DFT results

We ran rev-vdW-DF2 on MoF3 (space group R-3c) (remark: not checked against measurements; has imaginary modes; open d shells are described poorly without a U) and found that its G_f at 200 °C vs. solid Mo and F2 gas at 1 bar (harmonic) is -1.981 eV/atom, its G_f at 300 °C vs. solid Mo and F2 gas at 1 bar (harmonic) is -1.924 eV/atom and its G_f at 400 °C vs. solid Mo and F2 gas at 1 bar (harmonic) is -1.867 eV/atom.